Within rev-vdW-DF2, Mo(110): B2* → 2 B* (remark: the saddle has no imaginary mode on a rigid slab) is found to have a d(B–B) at the saddle point for the bond being cleaved of 2.58 Å, a Bader charge on the adsorbate in the transition state (net) of -1.21 e and a zero-point energy correction to the forward activation energy of -0.06 eV.
the B2_ad → 2 B_ad step on the Si-terminated (112) slab of tetragonal WSi2 was studied in rev-vdW-DF2 (remark: the surface itself rearranges; the barrier may be too low, as DFT didn't follow the whole path), where its d(B–B) at the saddle point for the bond being cleaved equals 2.33 Å, its ν‡ (magnitude of the imaginary frequency, fixed slab) equals 54 cm⁻¹, its Bader charge on the adsorbate in the transition state (net) equals -2.54 e and its zero-point energy correction to the forward activation energy equals -0.05 eV.
Within rev-vdW-DF2, cyclo[BBB]* ring opening to BBB* over Ru(10-15) is found to have a d(B–B) at the saddle point for the bond being cleaved of 2.19 Å, a ν‡ (magnitude of the imaginary frequency, fixed slab) of 200 cm⁻¹, a Bader charge on the adsorbate in the transition state (net) of -0.21 e and a zero-point energy correction to the forward activation energy of -0.04 eV.
Within rev-vdW-DF2, the decomposition BBB* → B2* + B* over MnP-structured RhSi (011), Si termination, axes b < a < c is found to have a d(B–B) at the saddle point for the bond being cleaved of 2.34 Å, a ν‡ (magnitude of the imaginary frequency, fixed slab) of 115 cm⁻¹, a Bader charge on the adsorbate in the transition state (net) of -1.30 e and a zero-point energy correction to the forward activation energy of -0.01 eV.